{"formula": "rock-salt calcium selenide", "sg": "Fm-3m", "case": "-1% biaxial strain in the (001) plane", "xc": "HSE06@PBE", "theoretical minimum direct band gap [eV]": 4.059, "measured": "unstrained CaSe (NaCl structure, Fm-3m): smallest direct gap = 4.9 eV (2 K, at X)"}